Task: estimate the r2SCAN+U result for Sr2NiWO6 in I4/m.
Answer: net moment 0.00 μB per atom